With LDA, we obtain for SiC (silicon carbide) (P6̄m2, No. 187) (remark: doubtful: it includes the strain energy of another functional's geometry) an energy relative to zinc blende of 1275 meV per atom.

Calculations on wurtzite CdTe (P63mc) with LDA yield an energy relative to zinc blende of 4.49 meV per atom.

Calculations on wurtzite ZnS (P63mc) (started as wurtzite) with Stillinger-Weber (force field) yield an energy relative to zinc blende of 0.01 meV per atom.

With optB88-vdW, we obtain for ZnSe (P63/mmc) an energy relative to zinc blende of 236.7 meV per atom.

Calculations on BN (boron nitride) (P6̄m2, No. 187) (started as P-6m2) with r2SCAN+rVV10 (remark: doubtful: it includes the strain energy of another functional's geometry) yield an energy relative to zinc blende of -24.62 meV per atom.

Calculations on BP (boron phosphide) (P6₃/mmc, No. 194) with WC (remark: doubtful: it includes the strain energy of another functional's geometry) yield an energy relative to zinc blende of 1148 meV per atom.